m-HfO$_{2}$, Ca-for-Hf substitution next to a W-for-Hf substitution, charge -2, spin 1, about C1 symmetry, nucleus: O with 2 Hf at 2.04 to 2.09 Å and 1 W at 2.07 Å, 2.07 Å from the atom with the most spin / r2SCAN on HSE06 geometries / nuclear quadrupole coupling constant of ¹⁷O -2.74 MHz / spin density integrated over the atom's Voronoi cell 0.081 electrons
α-Al2O3 [R-3c], Au on Al's site, charge +1, spin 1/2, about C1 symmetry, nucleus: O with 3 Al at 1.84 to 2.00 Å and 1 Au at 2.16 Å, 2.16 Å from the atom with the most spin / hybrid DFT (HSE06) (remark: the sign means little, as η is near 1) / nuclear quadrupole coupling constant of ¹⁷O 3.05 MHz / asymmetry parameter η 0.95
baddeleyite (ZrO$_{2}$), Ge-for-Zr substitution next to a Sr-for-Zr substitution, charge -1, spin 1/2, about C1 symmetry, nucleus: O with 3 Zr at 2.05 to 2.18 Å, 2.72 Å from the atom with the most spin / DD-PBE0 on HSE06 geometries (remark: this charge is never the stable one; the sign means little, as η is near 1) / nuclear quadrupole coupling constant of ¹⁷O -0.64 MHz